Simulation summary

crystal & symmetry & functional & result \\
\hline
tetragonal Ti₂La₂O₅S₂ & I4/mmm, no. 139 & r²SCAN & mean Bader basin volume (La) 17.7 Å³; mean Bader basin volume (Ti) 7.6 Å³; mean Bader basin volume (O) 15.0 Å³; mean Bader basin volume (S) 24.6 Å³ \\
orthorhombic AlGaFe₆ & Cmmm, no. 65 & r²SCAN & mean Bader basin volume (Fe) 12.7 Å³; mean Bader basin volume (Ga) 13.0 Å³; mean Bader basin volume (Al) 7.5 Å³ \\
rhombohedral La₈As₃Te₄Se & R3̄m, no. 166 & r2SCAN+rVV10 & mean Bader basin volume (La) 24.0 Å³; mean Bader basin volume (As) 35.5 Å³; mean Bader basin volume (Te) 42.5 Å³; mean Bader basin volume (Se) 33.8 Å³ \\
triclinic Al₂Au₈Mn & P1̄, no. 2 & r²SCAN & mean Bader basin volume (Mn) 11.8 Å³; mean Bader basin volume (Au) 20.9 Å³; mean Bader basin volume (Al) 6.0 Å³ \\
tetragonal Ru₄PrB₄ & I4₁/acd, no. 142 & r²SCAN & mean Bader basin volume (Pr) 16.5 Å³; mean Bader basin volume (Ru) 14.6 Å³; mean Bader basin volume (B) 8.1 Å³ \\
monoclinic PtLa₂Ge₆ & C2/m, no. 12 & r²SCAN & mean Bader basin volume (La) 21.9 Å³; mean Bader basin volume (Pt) 23.1 Å³; mean Bader basin volume (Ge) 21.4 Å³ \\
monoclinic C₂₀H₁₈O₂ & P2₁/c, no. 14 & r2SCAN+rVV10 & mean Bader basin volume (C) 10.6 Å³; mean Bader basin volume (H) 6.5 Å³; mean Bader basin volume (O) 14.0 Å³ \\
orthorhombic MgSr & Cmcm, no. 63 & r²SCAN & mean Bader basin volume (Sr) 27.9 Å³; mean Bader basin volume (Mg) 50.9 Å³ \\
PbCeV2O8 & I-4m2 & r²SCAN & mean Bader basin volume (Pb) 18.4 Å³; mean Bader basin volume (Ce) 15.6 Å³; mean Bader basin volume (V) 7.6 Å³; mean Bader basin volume (O) 15.7 Å³ \\
monoclinic AcK₃Br₆ & P2₁/c, no. 14 & r2SCAN+rVV10 & mean Bader basin volume (K) 22.4 Å³; mean Bader basin volume (Ac) 25.3 Å³; mean Bader basin volume (Br) 46.4 Å³ \\
orthorhombic CoBaGe & Cmme, no. 67 & r2SCAN+rVV10 & mean Bader basin volume (Ba) 41.1 Å³; mean Bader basin volume (Co) 14.5 Å³; mean Bader basin volume (Ge) 27.6 Å³ \\
monoclinic AlZn₈Ag₂ & C2/m, no. 12 & r²SCAN & mean Bader basin volume (Ag) 17.7 Å³; mean Bader basin volume (Zn) 14.6 Å³; mean Bader basin volume (Al) 12.1 Å³ \\
NaFe2Mo3O12 & P-1 & r2SCAN+U & mean Bader basin volume (Na) 9.1 Å³; mean Bader basin volume (Fe) 8.5 Å³; mean Bader basin volume (Mo) 11.0 Å³; mean Bader basin volume (O) 16.5 Å³ \\
anglesite (PbSO₄) & - & r²SCAN & mean Bader basin volume (Pb) 20.4 Å³; mean Bader basin volume (S) 3.4 Å³; mean Bader basin volume (O) 14.0 Å³ \\
trigonal Pt₆CaB₄ & P3̄m1, no. 164 & r²SCAN & mean Bader basin volume (Ca) 15.3 Å³; mean Bader basin volume (Pt) 21.4 Å³; mean Bader basin volume (B) 6.6 Å³ \\
monoclinic Ag₂Ca₂F₇ & C2/m, no. 12 & r²SCAN & mean Bader basin volume (Ag) 19.4 Å³; mean Bader basin volume (Ca) 11.5 Å³; mean Bader basin volume (F) 14.5 Å³ \\